With r2SCAN, we obtain for La₈CuGe₅ in I-4 a germanium 4s occupation number per atom of 1.4, a DOS-weighted average of E − EF over occupied Ge 4s states of -7.69 eV, a germanium 4p occupation number per atom of 3.0 and a DOS-weighted average of E − EF over occupied Ge 4p states of -1.51 eV.
Calculations on niobium oxide diiodide (NbOI₂) in C2 with r2SCAN+rVV10 yield a niobium 4d occupation number per atom of 3.3, a DOS-weighted average of E − E_VBM over occupied Nb 4d states of -2.88 eV, an oxygen 2p occupation number per atom of 4.7, a DOS-weighted average of E − E_VBM over occupied O 2p states of -4.14 eV, an iodine 5p occupation number per atom of 5.1 and a DOS-weighted average of E − E_VBM over occupied I 5p states of -2.48 eV.
With r2SCAN, we obtain for Hf₃Zn₂Ga₂ in Immm a hafnium 5d occupation number per atom of 3.3, a DOS-weighted average of E − EF over occupied Hf 5d states of -1.93 eV, a zinc 3d occupation number per atom of 9.9, a DOS-weighted average of E − EF over occupied Zn 3d states of -7.57 eV, a gallium 4s occupation number per atom of 1.2 and a DOS-weighted average of E − EF over occupied Ga 4s states of -7.09 eV.
With r2SCAN, we obtain for ZnMnSnSe₄ in Imma a tin 5p occupation number per atom of 2.0, a selenium 4p occupation number per atom of 4.8 and a DOS-weighted average of E − EF over occupied Se 4p states of -3.20 eV.
Calculations on C₂₀H₁₅AuN₂Sn in C2/c with r2SCAN+rVV10 yield a tin 5s occupation number per atom of 1.0, a DOS-weighted average of E − E_VBM over occupied Sn 5s states of -6.66 eV, a tin 5p occupation number per atom of 1.6, a DOS-weighted average of E − E_VBM over occupied Sn 5p states of -3.09 eV, a carbon 2p occupation number per atom of 2.9 and a DOS-weighted average of E − E_VBM over occupied C 2p states of -3.79 eV.
With r2SCAN, we obtain for NiPd₅Cu₄ in P4/mmm a nickel 3d occupation number per atom of 8.7, a DOS-weighted average of E − EF over occupied Ni 3d states of -2.06 eV, a palladium 4d occupation number per atom of 9.5, a DOS-weighted average of E − EF over occupied Pd 4d states of -2.64 eV, a copper 3d occupation number per atom of 9.8 and a DOS-weighted average of E − EF over occupied Cu 3d states of -2.03 eV.
With r2SCAN+rVV10, we obtain for C₁₂H₁₄FeN₂O₂S₂ in P-1 a nitrogen 2p occupation number per atom of 3.2, a DOS-weighted average of E − E_VBM over occupied N 2p states of -5.99 eV, a hydrogen 1s occupation number per atom of 0.7, a DOS-weighted average of E − E_VBM over occupied H 1s states of -6.57 eV, an iron 3d occupation number per atom of 6.7 and a DOS-weighted average of E − E_VBM over occupied Fe 3d states of -2.51 eV.
Calculations on V₄MoSn in P4/mmm with r2SCAN yield a vanadium 3d occupation number per atom of 3.9, a DOS-weighted average of E − EF over occupied V 3d states of -1.82 eV, a molybdenum 4d occupation number per atom of 5.3, a DOS-weighted average of E − EF over occupied Mo 4d states of -2.32 eV, a tin 5s occupation number per atom of 1.4 and a DOS-weighted average of E − EF over occupied Sn 5s states of -8.63 eV.